Simulation summary

HSE06 hybrid DFT predicts that the point defect Pt_B in zincblende boron monophosphide has a most positive stable charge of 1 e and a lowest value of q among the stable charge states of -1 e. DD-RSH-CAM predicts that the point defect Si_Bi in rhombohedral dibismuth triselenide in R-3m (remark: this method missed its lab check) has a most positive stable charge of 1 e and a lowest value of q among the stable charge states of 0.00 e. DD-RSH-CAM gives Pt on Zr's site in HfZrO4 in P21 (an ordered alloy) (remark: the carriers may be the host's own; a charge may not be stable; a further charge may be stable) a most positive stable charge of 3 e. r2SCAN+rVV10 with HSE06 band edges predicts that the point defect Si_Cd in Mg3CdTe4 in P-43m (atomically ordered alloy) has a most positive stable charge of 2 e. DD-RSH-CAM gives the point defect Re_As in diarsenic triselenide in C2/m (4i Wyckoff site, 6 Se neighbours, mean distance 2.68 Å) (remark: a further charge may be stable; this method missed its lab check) a most positive stable charge of 1 e. r2SCAN+rVV10 with HSE06 band edges gives vanadium (V, which isn't a vacancy) on Ge's site in Ge4Se3S in P-1 (an ordered alloy, on the 2i site with 1 S + 2 Se neighbours at a mean 2.53 Å) (remark: a charge may not be stable; this method missed its lab check) a most positive stable charge of 1 e and a lowest value of q among the stable charge states of 0.00 e. HSE06 hybrid DFT predicts that the point defect K_Dy in dysprosium sesquioxide in Ia-3 (8a site, CN = 6 (O), d_avg = 2.28 Å) (remark: a further charge may be stable) has a most positive stable charge of 0.00 e and a lowest value of q among the stable charge states of -2 e. r2SCAN with HSE06 band edges predicts that the point defect Co_In in InAlP2 in P-4m2 (remark: this method missed its lab check) has a most positive stable charge of 1 e. r2SCAN+rVV10 with HSE06 band edges gives the point defect Ca_Sb in stibnite diantimony trisulfide in Pnma (Wyckoff 4c, CN = 6 (S), d_avg = 2.84 Å) (remark: a lower state may be missing; this method missed its lab check) a most positive stable charge of 1 e and a lowest value of q among the stable charge states of -1 e. DD-RSH-CAM gives the point defect As_O in rutile germanium(IV) oxide (remark: a further charge may be stable; this method missed its lab check) a most positive stable charge of 7 e. HSE06 hybrid DFT gives Mo on Zr's site in PbZrO3 in Pbam (remark: a further charge may be stable) a most positive stable charge of 2 e. HSE06 hybrid DFT predicts that the point defect Au_Nb in B-diniobium pentoxide in C2/c (remark: a further charge may be stable) has a most positive stable charge of 4 e and a lowest value of q among the stable charge states of -4 e.